Calculated properties

PBEsol predicts that V_As[0] (site 2 of 4) in GaIn₅P₂As₄ (P3m1) (vs. pure elements, 48 atoms/cell) has a formation energy of 2.28 eV.